DFT results

compound	space group	system	method	remark	result
manganese gallium sulfide	R3m	ultrathin sheet, 2 layers	rev-vdW-DF2	-	mean distance to the nearest neighbour 2.323 Å; height between the outermost atoms 21.36 Å; mean spacing of the layers 12.17 Å
Zr₄NiSi₄	C2/m	neutral Zr vacancy (V(Zr)) (next to 3 Ni, 6 Si and 5 Zr), 27-atom cell, from the pure elements	HSE06	doubtful: it includes the strain energy of another functional's geometry	formation energy 4.27 eV
germanium	P4₃2₁2	(100)-oriented surface, 5.9 Å film, hydrogen-capped	r2SCAN	-	electron affinity 3.71 eV
Ti₂TaMo₃	P4mm	-	PBEsol	-	calculated band gap 0.00 eV
AgNi2AsO6	R3	neutral As interstitial, 40-atom cell, from the pure elements	MS1	doubtful: it includes the strain energy of another functional's geometry	formation energy -1.08 eV
ZrVS₄	Pc	-	HSE06	doubtful	calculated band gap 0.35 eV
Ca₂IrZn₆	P-3m1	-	PET-OMat-S (machine-learned potential)	-	lowest optical phonon at the zone centre (negative if imaginary) 71.39 cm⁻¹
BaPdP	-	film, in (11-20) orientation,, about 8 Å thick (on the ordered crystal's own axes), with Sr for the outermost Ba	r2SCAN	-	work function 3.55 eV